First-principles data

compound  symmetry  system  theory  result
SnGa2Te  I-42d, No. 122  temperature: 300  Boltzmann equation in the hybrid HSE06  direction-averaged lattice thermal conductivity κ_lat at room temperature from the HSE06 phonon BTE 8.41 W m⁻¹ K⁻¹; κ_L along the lowest-κ direction at room temperature (HSE06, BTE) 7.68 W m⁻¹ K⁻¹; highest-to-lowest directional ratio of lattice thermal conductivity κ_l at room temperature obtained by solving the BTE with HSE06 1.14; average fractional linewidth Γ/ω at room temperature from the HSE06 phonon BTE 1.23 %; relative weight of the Wigner coherence term in κ_lat at room temperature (BTE with the HSE06 hybrid functional) 1.64 %
Sr4In3Ge  Amm2  -  r2SCAN  rigidity modulus 22 GPa; Young's modulus 55 GPa